Computed values

Co3MnTi2 (Cmmm) was studied in DFT-r2SCAN, where its (ρλ)_max (worst transport axis) equals 22.0 ×10⁻¹⁶ Ω m² and its current spin polarisation P equals 71 %.
UPu4S10 (I4/m) was studied in DFT-HSE06, where its computed minimum direct band gap equals 1.10 eV.
TiPuCl6 (C2/m) was studied in r²SCAN+U+rVV10, where its magnetic moment per atom equals 0.75 μB/atom.
PdBaP2 (Cmcm) was studied in DFT-r2SCAN, where its imaginary dielectric function ε_2 (interband only) at 3 eV equals 7.0 and its imaginary dielectric function ε_2 (interband only) at 5 eV equals 6.8.